Simulation summary

Formula  System  Functional  Remark  MTCS at 100 eV [Å²]  MTCS at 300 eV [Å²]  MTCS at 1000 eV [Å²]  MTCS at 3000 eV [Å²]
carbon–barium neutral-atom pair in isolation  lowest electronic state found, classical scattering by the repulsive part of the potential, by centre-of-mass energy  scalar-relativistic r2SCAN  not checked against measurements  3.01  1.72  0.807  0.352
iron–copper neutral-atom pair in isolation  lowest electronic state found, classical scattering by the repulsive part of the potential, by centre-of-mass energy  scalar-relativistic PBE0  not checked against measurements  3.28  2.01  1.07  0.566
fluorine–magnesium neutral-atom pair in isolation  lowest electronic state found, classical scattering by the repulsive part of the potential, by centre-of-mass energy  scalar-relativistic ωB97M-V  not checked against measurements  2.10  1.02  0.431  0.169
an isolated pair of neutral B and Re atoms  lowest electronic state found, classical scattering by the repulsive part of the potential, by centre-of-mass energy  scalar-relativistic ωB97M-V  not checked against measurements  2.52  1.48  0.716  0.327